crystal  symmetry  functional  result
cesium sodium neptunium oxide Cs₄NaNp₃O₁₂  I4/mmm, No. 139  r2SCAN+U  nearest neighbours (Np–O) 1.85 Å; nearest neighbours (Na–O) 2.55 Å; nearest neighbours (Cs–O) 3.13 Å
La3Rh2  P-3m1  r2SCAN  nearest neighbours (La–Rh) 2.80 Å
Sr₈Al intermetallic  I4/mmm, No. 139  r2SCAN  nearest neighbours (Sr–Sr) 3.76 Å; nearest neighbours (Sr–Al) 3.89 Å
erbium nickel silicide ErNi₅Si₃  Pnma, No. 62  r2SCAN  nearest neighbours (Ni–Si) 2.23 Å; nearest neighbours (Er–Si) 2.88 Å
Ba₂CuO₂F  R3̄m, No. 166  r2SCAN  nearest neighbours (Cu–O) 1.79 Å; nearest neighbours (Ba–O) 2.54 Å; nearest neighbours (Ba–F) 2.95 Å
potassium manganese zirconium telluride K₂MnZr₂Te₆  C2/m, No. 12  r2SCAN+rVV10  nearest neighbours (Mn–Te) 2.91 Å; nearest neighbours (Zr–Te) 2.91 Å; nearest neighbours (K–Te) 3.46 Å
Nb3V4Fe2  P-1  r2SCAN  nearest neighbours (V–Fe) 2.46 Å; nearest neighbours (Nb–V) 2.87 Å
magnesium tantalum molybdenum oxide Mg₂TaMoO₆  R3, No. 146  r2SCAN+U  nearest neighbours (Ta–O) 1.96 Å; nearest neighbours (Mg–O) 2.00 Å; nearest neighbours (Mo–O) 2.11 Å
rubidium gold oxide Rb₆Au₃O  R3̄, No. 148  r2SCAN  nearest neighbours (Rb–O) 2.76 Å; nearest neighbours (Rb–Au) 3.41 Å
MoRh₅In₄ intermetallic  P4/mmm, No. 123  r2SCAN  nearest neighbours (Mo–Rh) 2.73 Å; nearest neighbours (Rh–In) 2.77 Å
C₁₄H₁₈I₂N₂P₂  P2₁, No. 4  r2SCAN+rVV10  nearest neighbours (H–I) 3.06 Å
potassium protactinium osmium oxide K₂PaOs₃O₁₂  R3̄m, No. 166  r2SCAN  nearest neighbours (Os–O) 1.88 Å; nearest neighbours (Pa–O) 2.17 Å; nearest neighbours (K–O) 2.87 Å
Mg2NiRh  Fm-3m  r2SCAN  nearest neighbours (Mg–Ni) 2.64 Å; nearest neighbours (Mg–Rh) 2.64 Å
Ba₂Mg₃Ag₂ intermetallic  C2/m, No. 12  r2SCAN  nearest neighbours (Mg–Ag) 2.90 Å; nearest neighbours (Ba–Ag) 3.38 Å
Mn₂Pd₈Bi intermetallic  C2/m, No. 12  r2SCAN  nearest neighbours (Mn–Pd) 2.66 Å; nearest neighbours (Pd–Bi) 2.77 Å
strontium hafnium sulfide  C2/m, No. 12  r2SCAN  nearest neighbours (Hf–S) 2.42 Å; nearest neighbours (Sr–S) 3.00 Å
Sr3YMn2O8  Amm2  r2SCAN+U  nearest neighbours (Mn–O) 1.91 Å; nearest neighbours (Y–O) 2.30 Å; nearest neighbours (Sr–O) 2.39 Å
cobalt phosphosulphide  Pca2₁, No. 29  r2SCAN  nearest neighbours (P–S) 2.15 Å; nearest neighbours (Co–P) 2.23 Å
hafnium titanium carbide Hf₂TiC₂  Pmmn, No. 59  r2SCAN  nearest neighbours (Ti–C) 2.10 Å; nearest neighbours (Hf–C) 2.22 Å
CaInGa6  Pmm2  r2SCAN  nearest neighbours (Ga–Ga) 2.57 Å; nearest neighbours (In–Ga) 3.02 Å; nearest neighbours (Ca–Ga) 3.11 Å
Mn12Ge4N3  P4/m  r2SCAN  nearest neighbours (Mn–N) 2.00 Å; nearest neighbours (Mn–Ge) 2.65 Å
strontium palladium germanide SrPd₉Ge₂  I4₁/amd, No. 141  r2SCAN  nearest neighbours (Pd–Ge) 2.57 Å; nearest neighbours (Pd–Pd) 2.69 Å; nearest neighbours (Sr–Pd) 3.30 Å
strontium tantalum nitride Sr₂TaN₃  Cmc2₁, No. 36  r2SCAN  nearest neighbours (Ta–N) 1.93 Å; nearest neighbours (Sr–N) 2.54 Å
La₅PtIn₂ intermetallic  Pbam, No. 55  r2SCAN  nearest neighbours (La–Pt) 2.86 Å; nearest neighbours (La–In) 3.36 Å